Simulation summary

According to DFT (r2SCAN), In6PSb5 in C222 (remark: without LO-TO splitting) has a highest zone-center phonon of 285 cm-1.

At the DFT-PBEsol level, MgCoSb in F-43m, no. 216 shows a lowest optical phonon at the zone centre (negative if imaginary) of 190.7 cm⁻¹.

At the rVV10 level, PtMnS4 in P2/m, no. 10 (remark: not the ground state) shows a bulk modulus of 43 GPa.

At the DFT (LDA) level, Fe3S4 (triiron tetrasulfide) in Fd-3m, no. 227 (remark: doubtful) shows a magnetic moment of 0.23 μB/atom.

At the rVV10 level, Si2Te in Cmcm, no. 63 (remark: without LO-TO splitting) shows a highest zone-center phonon of 469 cm-1.

At the DFT-PBEsol level, InGa3As2SbP in Pm, no. 6 shows a bulk modulus of 62 GPa.

At the DFT-PBEsol level, BaSrMg4Ag6 in P6/mmm, no. 191 (+4.5% biaxial (10-10) strain at constant perpendicular cell length) shows a density of states within about 0.4 eV of the Fermi level of 0.481 states/eV per atom and a mean in-plane stress, positive in tension of 4.457 GPa.

At the r2SCAN+SOC level, Ti3W5 in I-4m2, no. 119 shows a volume of 15.9 Å³/atom.

According to DFT (LDA), WC-type molybdenum mononitride in P-6m2, no. 187 (+2.4% shear, axes [11-20] and [0001]) (remark: without LO-TO splitting) has a highest zone-center phonon of 560 cm-1.

According to DFT-PBEsol, Ti5CuAl4 in P4/mmm, no. 123 has a resistivity at 300 K of 23.7 μΩ cm.

According to PET-OMat-S (machine-learned potential), BaIr2Cu in R3m, no. 160 (-3.6% (0001) biaxial strain) has a volume of 22.0 Å³/atom.

According to DFT (r2SCAN), NbTi3Si4 in Pmm2, no. 25 has a volume of 15.1 Å³/atom.